formula, theory, Mo z-coordinate relative to the top atoms of the clean slab (positive towards vacuum) [Å], Mo displacement from the ideal lattice site [Å], d_min(Mo–Al) [Å], d_min(Mo–Ni) [Å], Bader effective charge of Mo [e], Δr_max (host atoms) [Å]
single Mo-for-Ni substitution 4.3 Å under the terminating Al plane of NiAl(100), rev-vdW-DF2, -4.23, 0.08, 2.56, 2.90, -2.22, 0.16